Computed values

[DFT (r2SCAN)] YNi5B2 (space group Immm): permittivity at 633 nm (ε1) = -9.1, permittivity at 633 nm (ε2) = 23
[DFT (r2SCAN)] antiperovskite SnMn3N: formation energy = -0.33 eV/atom
[DFT (r2SCAN)] In2CaF6 (space group C2/c): elastic constant (C46) = -1.7 GPa
[r²SCAN+U] NiSiO3 (space group C2/c): electrons per atom (filled shells, Ni 3d) = 8.2, band centre from the valence band top (filled shells, Ni 3d) = -2.51 eV, electrons per atom (filled shells, Si 3p) = 0.9, band centre from the valence band top (filled shells, Si 3p) = -5.23 eV, electrons per atom (filled shells, O 2p) = 5.2, band centre from the valence band top (filled shells, O 2p) = -3.50 eV
[DFT (r2SCAN)] Zr8Y2O19 (space group P-4m2): electron density of states mass = 0.93 m_e, effective density of conduction states at 300 K = 2.3e+19 per cm³, distance to the next conduction band = 1.60 eV, hole mass = 8.8 m_e, hole density of states mass = 6.8 m_e, effective density of valence states at 300 K = 4.4e+20 per cm³
[DFT (r2SCAN)] SnZn2Ba2Si (space group P-6m2): plasma frequency = 2.04 eV, rms Fermi velocity = 4.71 ×10⁵ m/s, resistivity times mean free path = 59.3 ×10⁻¹⁶ Ω m², lowest plasma frequency = 1.12 eV, highest plasma frequency = 2.37 eV, resistivity times mean free path along best axis = 45.9 ×10⁻¹⁶ Ω m²
[DFT (r2SCAN)] Al3Cr2Ta4C3 (space group C2/c): electrons per atom (filled shells, C 2p) = 3.3, band centre from the Fermi level (filled shells, C 2p) = -4.90 eV
[DFT (r2SCAN)] RhMgCa (space group Pnma): electrons per atom (filled shells, Rh 4d) = 9.1, band centre from the Fermi level (filled shells, Rh 4d) = -1.61 eV